Computed values

When AgAu2In in F222 is calculated with DFT (PBE) (remark: doubtful: it includes the strain energy of another functional's geometry), the energy of mixing from Au3In and Ag3In in the I4/mmm structure is -51.92 meV/atom.